Computed values

Compound & Space group & Theory & Remark & Formation energy referenced to the R32 phases of MoAl$_5$ and MoCu$_5$ [meV atom⁻¹] \\
\hline
MoAl$_3$Cu$_2$ & Imm2 & HISS & doubtful: the cell and its end members may not have kept one structure & -198.8 \\